At the HSE06@PBE level, monoclinic indium(III) bromide (InBr₃) (space group C2/m) shows a calculated VBM–CBM gap of 3.61 eV.
At the HSE06 level, a (11-20) slab of trigonal scandium oxide (Sc₂O₃) (space group P-3m1) (10.1 Å film) shows an ionization potential of 5.73 eV.